HSE06 on r²SCAN geometries gives an O atom (neighbours Ga at 1.84 Å (which has 4 O), Ga at 2.00 Å (4 O), In at 2.21 Å (5 O); 2.5 Å from the defect) at an O vacancy (charge +1; the missing O was bonded to 1 In and 2 Ga; nearest metals Ga at 1.5 Å, Ga at 1.7 Å, In at 2.4 Å, In at 3.4 Å and In at 3.7 Å) in a-InGaZnO4 model prepared by cooling at 270 K/ps (remark: a learned potential made the glass; this form is never the stable one in HSE06) a local s spin magnetization inside the PAW sphere of 0.015 electrons and an atomic p spin population (PAW sphere) of 0.079 electrons.